Calculated properties

| formula | space group | method | electron mass (along b) [m_e] | electron mass (at 11° from the normal to the ab plane) [m_e] | electron mass (at 11° from a) [m_e] |
|---|---|---|---|---|---|
| monoclinic Rb2CaBe2S4 | #12 | DFT (r2SCAN) | 0.29 | 1.0 | 4.8 |